DFT results

We ran optB88-vdW//rev-vdW-DF2 on C2H5* dissociation to CH3* + CH2* on β-Mo2N(001) (Mo/N termination) (remark: not checked against measurements) and found that its energy change of the surface reaction, each species adsorbed on its own is -0.02 eV. We ran LAK with a full core hole on r2SCAN geometries on an O atom (neighbours Ga at 1.84 Å (which has 3 O), In at 2.13 Å (6 O), In at 2.15 Å (6 O); 3.07 Å from the defect) at an O vacancy (charge 0; the missing O was bonded to 1 In, 1 Ga and 1 Zn; nearest metals Zn at 1.5 Å, Ga at 1.7 Å, In at 2.1 Å, Ga at 2.9 Å and Zn at 3.5 Å) in amorphous oxide with a metal composition of In:Ga:Zn = 2:1:1 (convolved with a 1 eV broadening function, energies calibrated on the observed peak of ZnO) (remark: not checked against measurements; a learned potential made the glass) and found that its O K-edge absorption cross section at the 1st of 4 peaks is 0.96 Mb, its O K-edge XAS intensity at the top of peak 2 of 4 (as a cross section) is 0.68 Mb, its oxygen K-edge X-ray absorption cross section at peak 3 of 4 is 0.77 Mb and its σ_abs at the 4th of 4 O K-edge maxima is 0.45 Mb. We ran PBEsol molecular dynamics on one impact of a neutral 25 eV H atom on bare (-111)-oriented monoclinic HfO2 surface (incident along the normal, aimed at a point 0.1 Å from the highest Hf atom, on a line that passes 1.69 Å from O at the top and 0.10 Å from Hf 0.9 Å below the top, slab at 0 K) (remark: not checked against measurements; one trajectory, not a mean) and found that its maximum penetration depth of H below the topmost surface atom (negative if above it) is 0.07 Å and its greatest recoil energy of any of the slab's atoms is 0.55 eV. We ran scalar-relativistic CCSD(T) on a neutral Na atom interacting with a neutral Tl atom in vacuum (lowest-energy electronic solution found, vs. two non-interacting atoms) (remark: not checked against measurements; lacks spin-orbit coupling, which matters here) and found that its interaction energy at a separation of 0.9 Å is 183.0 eV, its interaction energy at a separation of 1 Å is 119.4 eV, its interaction energy at a separation of 1.1 Å is 77.20 eV, its interaction energy at a separation of 1.2 Å is 50.38 eV, its interaction energy at a separation of 1.3 Å is 33.37 eV and its interaction energy at a separation of 1.4 Å is 22.48 eV. We ran r2SCAN+rVV10//rev-vdW-DF2 on Al(CH3)3F* dissociation to Al(CH3)3* + F* at the (111) surface of rhodium (remark: the same calculation in rev-vdW-DF2 missed its lab check; a bond is so stretched that an adsorbate may be little more than its pieces; a pose with a barely broken bond is lower; only an estimate, as no saddle converged; the slab's lower magnetic state isn't used) and found that its reaction barrier measured from the adsorbed reactant is 0.13 eV. When interstitial H in amorphous InGaZnO4 (cooled at 3 K/ps) (168-atom sample no. 8) is calculated with HISS + transition-state theory with r2SCAN prefactors (remark: a learned potential made the glass; the activation energy is too high, to judge by measurements), the Ea(D) of the defect (q = +1, 100–400 °C) is 1.20 eV and the log10 of the Arrhenius prefactor of the diffusivity in cm²/s for charge +1 between 100 and 400 °C is -2.2. When B migration by the interstitial mechanism in Ti (P63/mmc) (at the highest saddle for diffusion in three dimensions, B next to 6 Ti) is calculated with r²SCAN, the minimum B-Ti distance is 2.08 Å, the separation of the boron atom from the closest ideal B-neighboring titanium lattice site is 1.47 Å and the site-to-site distance d for the B jump is 2.32 Å. We ran rev-vdW-DF2 on the CH2C(C)NC adsorbate on the Co/Si-terminated CoSi(100) facet (remark: this method missed its lab check) and found that its ΔE_form with CH4, NH3 and H2 gases as the energy reference is 6.04 eV. We ran PBEsol on (Ca, Ge) co-doped layered hexagonal AlN with 8.33% Ca and 8.33% Ge on the cation sites, layers held flat (0 GPa, Al40Ca4Ge4N48 quasirandom supercell, single configuration) (remark: not checked against measurements) and found that its lattice constant a is 3.363 Å and its lattice constant c is 4.224 Å. When a Si vacancy neighboring F in an interstitial position (V_Si–F_i) in 4H-SiC (4H polytype, charge -2, spin 1/2, on the quasi-cubic site of Si, about Cs symmetry, nucleus: C with 3 Si at 1.77 Å, 3.55 Å from the atom with the most spin, mean of 2 alike) is calculated with PBEsol on HSE06 geometries, the A_iso(¹³C) is 10.5 MHz, the ¹³C anisotropic hyperfine parameter b (A∥ = a + 2b) is 8.53 MHz and the N↑ − N↓ in the atom's Voronoi cell is 0.092 electrons. We ran transition-state theory on PBE0-D3(BJ) with Lindemann falloff on the gas-phase reaction AlH2(Me-amd) → AlH(CH3NC(CH2)NCH3) + H2 (Me-amd: N,N'-dimethylacetamidinate) (remark: the same calculation in ωB97M-V missed its lab check on main-group rates) and found that its log10(k_uni/s⁻¹) at 300 °C, 100 Pa N2 buffer gas is -7.1. We ran rev-vdW-DF2 on SiCl3N(CH3)2 on tetragonal WSi2(112) with Si termination and found that its change in zero-point energy upon adsorption is 0.04 eV, its net Bader charge of the adsorbate is -0.03 e, its work-function difference between the surface with and without the adsorbate, one adsorbate per 1.24 nm² is -0.78 eV and its highest unscaled harmonic adsorbate frequency ω_max is 3037 cm⁻¹.